When Ta substituting for Sn in L12 Ni3Sn in Pm-3m (1 in 8) is calculated with HSE, the ΔE<sub>sub</sub> is -0.87 eV.

We ran HSE on a neutral I-on-Br antisite in Br<sub>4</sub>Cs<sub>2</sub>I<sub>2</sub>Pd in I4/mmm (36-atom supercell, elemental reference states) (remark: doubtful: it includes the strain energy of another functional's geometry) and found that its defect formation energy is 0.43 eV.